The (11-20) facet of ordered AlAs0.5Sb0.5 in R3m, #160 (10.6 Å slab) was studied in DFT-PBE, where its electron affinity equals 4.41 eV.
Within DFT (r2SCAN), the (101) facet of cesium iron arsenide CsFe2As2 in I4/mmm, #139 (7.2 Å slab) is found to have a net spin moment of 0.75 μB per atom.
Na6CdCl8 in Fm-3m was studied in SevenNet-0+D3(BJ) (machine-learned potential), where its formation enthalpy equals -1.86 eV/atom.
Within DFT-PBEsol, intermetallic LuZrPt4 in C2/m, #12 (remark: doubtful: it includes the strain energy of another functional's geometry) is found to have a formation enthalpy of -0.92 eV/atom.
A freestanding sheet of Ge2Bi3SbTe8 in Pm, #6 (2-layer slab) was studied in HSE06@PBE (remark: doubtful), where its IP equals 4.91 eV.
A neutral Be vacancy (4-fold site) in BaBe3O4 in P-62c (64-atom cell, from the pure elements) was studied in DFT (r2SCAN) (remark: doubtful: it includes the strain energy of another functional's geometry), where its E_form equals 8.66 eV.
Within DFT-PBEsol, the cesium strontium antimonide Cs5Sr2Sb3 in I4/mmm, #139 is found to have a formation enthalpy of -0.75 eV/atom.
Within PBE+D3(BJ), a freestanding sheet of ordered CuS0.5Te0.5 in P4mm, #99 (3-layer slab) is found to have a cleaving energy of 0.88 J/m^2.
monoclinic Ag2Te was studied in vdW-DF-cx (remark: doubtful), where its near-Fermi-level density of states (DOS, window half-width ≈ 0.4 eV) equals 0.069 states/eV per atom.
Within DFT-PBEsol, the (11-20) facet of intermetallic AlCu in R-3m, #166 (4.1 Å slab) is found to have a specific surface energy of 1.47 J/m^2.
Within rev-vdW-DF2, the lithium aluminum iodide LiAlI4 in P-4m2, #115 is found to have a V/N of 34.1 Å^3/atom.
As on a lattice site (site 1 of 2) in 4H-Ge (sublattice concentration 1/32) was studied in DFT-PBEsol (remark: doubtful: it includes the strain energy of another functional's geometry), where its substitution energy E_sub equals 0.37 eV.